Computed values

With r²SCAN, we obtain for SnAgLa2 (P4/mmm) an interband imaginary permittivity ε″ at 3 eV of 11 and an interband imaginary permittivity ε″ at 5 eV of 7.5.
Calculations on Y3SbS2 (P-3m1) with r²SCAN yield a formation energy per atom of -1.93 eV per atom.